r²SCAN+rVV10 run on vitreous GeSe2, reaction Se-Se + H2S → Se-SH + H-Se of one molecule with one Se-Se bond, at one 2.34 Å bond picked for a low transition state, with the attacked Se bonded to 1 Se and 1 Ge, and the leaving Se to 1 Se and 1 Ge at an angle of 102° to the bond, before the molecule comes (remark: a learned potential made the glass) finished: Bader charge of the attacked Se = -0.22 e, Bader charge of the leaving Se = -0.22 e